crystal & system & functional & remark & +3/+2 CTL referenced to the 4H-SiC VBM [eV] & +3/+1 CTL referenced to the 4H-SiC VBM [eV] & +2/+1 CTL referenced to the 4H-SiC VBM [eV] \\
\hline
an O vacancy with added H near the interface of SiO2 on the polar faces of 4H-SiC (model 3) & 0.8 Å into the amorphous SiO2 from interface 1, the Si face, (0001), of 4H-SiC against SiO2 & HSE06 hybrid DFT & one site in one model; one charge is only metastable; the passivant doesn't stay bonded at the defect; this method missed its lab check & -0.63 & -0.89 & -1.15 \\